Calculated properties

PBEsol + transition-state theory with r²SCAN vibrations predicts that Al3Sc [Pm-3m] (0.2 at.% excess Sc) (remark: the same calculation in r2SCAN missed its lab check on diffusion in compounds; a lower path may exist) has an activation energy for net-transport (not tracer) diffusion of Al at 300 °C of 1.85 eV, a base-10 logarithm of the net-transport diffusion coefficient of aluminum, as distinct from its tracer value, in cm²/s at 100 °C of -27.5, a base-10 logarithm of the net-transport diffusion coefficient of aluminum, as distinct from its tracer value, in cm²/s at 300 °C of -18.8 and a base-10 logarithm of the net-transport diffusion coefficient of aluminum, as distinct from its tracer value, in cm²/s at 400 °C of -16.3.
r²SCAN+rVV10 predicts that the etch step CH3Cl(g) → CH3 (on 1 O) + Cl (on 2 Zn) (CH3Cl breaking its C-Cl bond) on amorphous InGaZnO4 at zero adsorbate coverage (simulation cell with a 1.16 nm² cross-section parallel to the surface) (remark: not checked against measurements; one patch of a glass that a learned potential made) has an intrinsic barrier from the adsorbed state of 0.55 eV, a saddle-point energy relative to the separated reactants of -0.46 eV and an activation energy of the reverse reaction of 1.89 eV.
harmonic transition-state theory on r²SCAN+rVV10//rev-vdW-DF2 gives the reaction Si2H6* + I* → SiH3SiH2* + HI* on Cu(111) (remark: the same calculation in rev-vdW-DF2 missed its lab check on barriers; close to its periodic image, so may depend on the cell's size; only an estimate, as no saddle converged) a log10(k_rev/s⁻¹) at 300 °C, per site at unit coverages of 11.4.
LC-ωPBE-D3(BJ)/SMD//B3LYP-D4 predicts that Ge cluster model Ge(GeH3)2F-GeH3 undergoing Ge-Ge oxidation by peroxyacetic acid in water (etchant conc. 1 M, single-step oxidation, 3 added explicit H₂O) (remark: this method missed its lab check) has a Gibbs free energy of the reactant complex relative to the separated reactants at 25 °C of 19.2 kJ mol⁻¹, a Gibbs energy of the transition state relative to the separated reactants (3 Ge-O bonds form, Ge-Ge breaks, O-O breaks and H transfer, 25 °C) of 148.4 kJ/mol and a ΔG of the product complex vs. separated reactants (25 °C) of -357.5 kJ mol⁻¹.
B2GP-PLYP-D3(BJ)//ωB97X-D3(BJ) predicts that the gas-phase ion-pair process e⁻ + Zn(NCO)2 → Zn(NCO)⁺ + NCO⁻ + e⁻ (remark: not checked against measurements) has a thermodynamic threshold (T = 0 K) of 9.80 eV.
r²SCAN+rVV10 predicts that Fe adatom on a free-standing 1T-ZrS2 monolayer with a nearest-neighbour S divacancy across the layer, one vacancy in the top and one in the bottom face (at its landing site) (remark: the spin state depends on the k-mesh) has a m_Hirshfeld(Fe) of 2.50 Bohr magnetons and a net spin moment of 0 Bohr magnetons.
ωB97X-D3(BJ) gives the vapor-phase ligand metathesis of IrCl3 with Zn(C2H5)2 giving Ir(C2H5)Cl2 and Zn(C2H5)Cl a standard entropy of activation at 298 K (p° = 1 bar) on the triplet surface with respect to infinitely separated reactants of -188.8 J/(mol K) and a zero-point vibrational energy (ZPVE) contribution to the enthalpy of activation from the isolated reactants on the triplet surface of 3.3 kJ mol⁻¹.
scalar-relativistic ωB97M-V gives a pair of neutral Ne and Cu atoms in vacuum (lowest-lying state found, classical elastic scattering, repulsive part of the interaction, vs. relative kinetic energy) (remark: not checked against measurements) an elastic momentum-transfer cross section Q_m at 100 eV of 2.58 Å², an elastic momentum-transfer cross section Q_m at 300 eV of 1.48 Å², an elastic momentum-transfer cross section Q_m at 1000 eV of 0.697 Å² and an elastic momentum-transfer cross section Q_m at 3000 eV of 0.323 Å².
DFT (r2SCAN) gives the Ge-H pair (Ge_Si–H_i) in c-Si (charge -1, C3v symmetry, local vibrational mode: the 2nd highest of 2, a bend or wag of H across its bond to Si, 2-fold degenerate) a harmonic wavenumber ν̃ of 773 1/cm, a harmonic frequency calculated in the 64-atom host supercell with one k-point of 797 1/cm and a harmonic vibrational frequency of the deuterated defect (H → D) of 558 1/cm.
CCSD(T)//ωB97X-D3(BJ) predicts that the formation of the ZnCl⁺/H⁻ ion pair in electron collisions with free ZnHCl molecules (remark: not checked against measurements) has a thermodynamic threshold (T = 0 K) of 11.58 eV.
DFT-PBEsol predicts that tetragonal (P42/nmc) Hf0.5Zr0.5O2 with La on 6.25% of the cation sites and compensating vacancies on 1.56% of the O sites (clamped to the polar phase's (001) plane at -2% biaxial strain, in its own lowest orientation, one quasi-random Hf15Zr15La2O63 cell) (remark: not checked against measurements) has a shortest lattice parameter of the pseudocubic cell of 4.959 angstrom, an intermediate pseudocubic lattice constant of 5.146 angstrom and a longest pseudocubic lattice parameter of 5.166 angstrom.
DFT (r2SCAN) predicts that Na substituting for Nb in ferroelectric LiNbO3 [R3c] (remark: this charge state isn't settled) has a shortest Na–O bond length, q = +4 of 2.15 angstrom, a sodium displacement from the lattice site in the +4 charge state of 0.74 angstrom, a shortest Na–O bond length, q = +3 of 2.10 angstrom, a sodium displacement from the lattice site in the +3 charge state of 0.76 angstrom, a shortest Na–O bond length, q = +1 of 2.04 angstrom and a sodium displacement from the lattice site in the +1 charge state of 0.58 angstrom.
r²SCAN-D4//PBE0-D3(BJ) gives the gas-phase reaction Si(NHEt)(OMe)3 → SiH(OMe)3 + HN=CHMe (remark: not checked against measurements) a H_TS − H_reactants at 298 K, single step of 296.7 kJ mol⁻¹.
HSE06 + Boltzmann transport with a constant mean free path gives Nb4V2Si5 [Ibam] (r²SCAN geometry, c < a < b setting) (remark: not checked against measurements) an orbital contribution to the transverse MR ratio (3-axis avg., B·λ = 100 T·nm) of 5.3 %, an orbital contribution to the transverse MR ratio (3-axis avg., B·λ = 1000 T·nm) of 99 %, a longitudinal Lorentz-force magnetoresistance Δρ/ρ_0 (three-axis mean, B × mean free path = 100 T nm) of 2.4 % and a longitudinal Lorentz-force magnetoresistance Δρ/ρ_0 (three-axis mean, B × mean free path = 1000 T nm) of 28 %.
HSE06//r²SCAN+rVV10 gives initially clean rutile TiO2(110) with 1.7 O atoms per nm² each replaced by 2 Br atoms (simulation cell with a 1.15 nm² cross-section parallel to the surface) (remark: a rebuilt layer, which a real surface needn't reach; sensitive to the slab's thickness) a VBM of the upper half of the slab vs. vacuum of -8.46 eV and a LUMO level of the upper half of the slab relative to vacuum of -5.36 eV.
DFT (LDA) predicts that a 180°-twisted PtSe2 bilayer with AbC CbA stacking (under +4% biaxial strain, stacking listed bottom to top, anions in uppercase) (remark: not checked against measurements) has an E − E(AbC AcB) of 181.53 meV per unit cell and an interlayer spacing d (between the facing atomic planes) of 3.640 angstrom.
r²SCAN ΔSCF predicts that an O atom (neighbours Ga at 1.91 Å (which has 5 O), In at 2.06 Å (5 O), In at 2.09 Å (5 O)) in amorphous In-Ga-Zn-O (In:Ga:Zn = 2:1:1) (quenched, defect-free, sample ID 1) (remark: not checked against measurements; a learned potential made the glass) has an O 1s XPS binding energy shift vs. the mean over O atoms in the defect-free film of 0.05 eV.
ωB97M-V//ωB97X-D3(BJ) predicts that the gas-phase ion-pair formation e⁻ + B(OEt)3 → B(OEt)2⁺ + OEt⁻ + e⁻ (remark: not checked against measurements) has a thermodynamic threshold (T = 0 K) of 9.81 eV.
RPBE//rev-vdW-DF2 gives the dissociation of adsorbed CH2CHCH into adsorbed CHCHCH and H on the Co/Si-terminated CoSi2(110) surface (remark: not checked against measurements) a ΔE_rxn (species adsorbed separately) of -0.28 eV.
r²SCAN ΔSCF on r²SCAN+rVV10 geometries gives a surface Ru atom (bonded to 9 Ru, and to C and O of the adsorbate; 0.1 Å above the adsorbate-free surface's top heavy atom) beside intact adsorbed MeCHO on pristine ruthenium (0001) substrate (surface coverage 0.99 nm⁻²) (remark: at best metastable, as a reacted form is lower) a Ru 3d5/2 core-level binding energy (CLBE, Fermi-level reference, aligned to one measured peak) of 279.78 eV, a ΔE_B(Ru 3d5/2) relative to the substrate line of -0.21 eV, a Ru 3d5/2 initial-state shift vs. the substrate line of -0.15 eV and a final-state (screening) contribution to the Ru 3d5/2 binding energy shift from the substrate line of -0.06 eV.
r²SCAN+rVV10 predicts that tetragonal-phase (P4mm) PbTiO3(001) with RuO2-terminated SrRuO3(001) top and bottom contacts shorted together (17 cation planes thick, ending in PbO, cubic perovskite SrRuO3 strained to fit the film, abrupt single-domain model, with Sr in place of all the outermost cations at its top interface, polarized away from the top interface, planes counted from the interface that the polarization points away from) (remark: not checked against measurements) has a mean cation Bader charge q_Bader in cation plane 13 of 1.44 e, a mean cation Bader charge q_Bader in cation plane 14 of 2.32 e, a mean cation Bader charge q_Bader in cation plane 15 of 1.44 e, a mean cation Bader charge q_Bader in cation plane 16 of 2.31 e and a mean cation Bader charge q_Bader in cation plane 17 of 1.44 e.
r²SCAN with HSE06 band edges gives Si on Li's site in ferroelectric LiTaO3 [R3c] (remark: a further charge may be stable) a highest thermodynamically stable charge state of 3 e and a lower end of the stable charge-state range of 2 e.
hybrid DFT (HSE06) predicts that Al0.67Sc0.33N (wurtzite), Zn content 8.33% and Si content 8.33% of cation sites (zero stress, one Al24Sc16Si4Zn4N48 special quasirandom structure (SQS)) (remark: this method missed its lab check) has a calculated bandgap (counting any defect levels) of 3.8 eV.
HSE06 ΔSCF on r²SCAN+rVV10 geometries gives an Al atom (bonded to 3 C, and to O of the surface) of intact adsorbed AlMe3 on (101) surface of α-cristobalite SiO2 bearing 2.4 trimethylsiloxy and 2.4 OH groups per square nanometer (surface coverage 0.61 nm⁻²) (remark: not checked against measurements; one of several forms of this termination) a binding-energy shift ΔE_B of the Al 2p3/2 level relative to Al with 3 C neighbors in gaseous Me3Al of -2.15 eV.